DFT results

r2SCAN gives Ba2SeO5 (I4mm, no. 107) an average QTAIM atomic volume of Ba of 24.5 Å3, an average QTAIM atomic volume of Se of 8.0 Å3 and an average QTAIM atomic volume of O of 15.3 Å3.
r2SCAN+rVV10 predicts that PtRh3Te8 (C2/m, no. 12) has an average QTAIM atomic volume of Pt of 20.8 Å3, an average QTAIM atomic volume of Rh of 17.8 Å3 and an average QTAIM atomic volume of Te of 27.1 Å3.
r2SCAN gives Tl3(SO4)F (P-43m, no. 215) an average QTAIM atomic volume of Tl of 29.7 Å3, an average QTAIM atomic volume of S of 3.7 Å3, an average QTAIM atomic volume of O of 16.6 Å3 and an average QTAIM atomic volume of F of 14.9 Å3.
r2SCAN gives MgMnSn4 (I4/mcm, no. 140) an average QTAIM atomic volume of Mg of 6.8 Å3, an average QTAIM atomic volume of Mn of 15.9 Å3 and an average QTAIM atomic volume of Sn of 29.0 Å3.
r2SCAN predicts that YNi2Al2 (I4/mmm, no. 139) has an average QTAIM atomic volume of Y of 15.2 Å3, an average QTAIM atomic volume of Ni of 23.6 Å3 and an average QTAIM atomic volume of Al of 9.1 Å3.
r2SCAN gives NiRhAl2 (Pmma) an average QTAIM atomic volume of Ni of 17.3 Å3, an average QTAIM atomic volume of Rh of 21.8 Å3 and an average QTAIM atomic volume of Al of 5.5 Å3.
r2SCAN+rVV10 gives Cs2Pb2SeS2 (C2/m, no. 12) an average QTAIM atomic volume of Cs of 37.6 Å3, an average QTAIM atomic volume of Pb of 29.3 Å3, an average QTAIM atomic volume of Se of 38.6 Å3 and an average QTAIM atomic volume of S of 35.8 Å3.
r2SCAN gives Nb4BSe5 (C2/m) an average QTAIM atomic volume of Nb of 13.4 Å3, an average QTAIM atomic volume of B of 12.7 Å3 and an average QTAIM atomic volume of Se of 26.2 Å3.
r2SCAN predicts that Ag2PoS3 (Cc, no. 9) has an average QTAIM atomic volume of Ag of 20.7 Å3, an average QTAIM atomic volume of Po of 22.9 Å3 and an average QTAIM atomic volume of S of 24.5 Å3.
r2SCAN gives Ni2Cu3Zn4 (C2/m, no. 12) an average QTAIM atomic volume of Ni of 12.4 Å3, an average QTAIM atomic volume of Cu of 12.0 Å3 and an average QTAIM atomic volume of Zn of 11.7 Å3.
r2SCAN+rVV10 predicts that C15H15FN4O4 (P-1, no. 2) has an average QTAIM atomic volume of C of 8.5 Å3, an average QTAIM atomic volume of H of 5.8 Å3, an average QTAIM atomic volume of O of 17.1 Å3, an average QTAIM atomic volume of N of 12.0 Å3 and an average QTAIM atomic volume of F of 15.9 Å3.
r2SCAN predicts that Al3CrS6 (R3, no. 146) has an average QTAIM atomic volume of Al of 4.6 Å3, an average QTAIM atomic volume of Cr of 9.6 Å3 and an average QTAIM atomic volume of S of 25.6 Å3.
r2SCAN gives BaRhSnGe (P4/nmm, no. 129) an average QTAIM atomic volume of Ba of 29.2 Å3, an average QTAIM atomic volume of Rh of 19.9 Å3, an average QTAIM atomic volume of Sn of 35.9 Å3 and an average QTAIM atomic volume of Ge of 23.5 Å3.
r2SCAN gives Li2YbGeOS3 (Cm, no. 8) an average QTAIM atomic volume of Li of 3.5 Å3, an average QTAIM atomic volume of Yb of 17.1 Å3, an average QTAIM atomic volume of Ge of 11.1 Å3, an average QTAIM atomic volume of O of 17.2 Å3 and an average QTAIM atomic volume of S of 29.5 Å3.
r2SCAN+rVV10 gives Ag2PbGeSe4 (I222) an average QTAIM atomic volume of Ag of 21.4 Å3, an average QTAIM atomic volume of Pb of 26.0 Å3, an average QTAIM atomic volume of Ge of 14.9 Å3 and an average QTAIM atomic volume of Se of 28.7 Å3.
r2SCAN+rVV10 predicts that C10H6O4 (P21/c) has an average QTAIM atomic volume of C of 9.4 Å3, an average QTAIM atomic volume of H of 5.5 Å3 and an average QTAIM atomic volume of O of 15.9 Å3.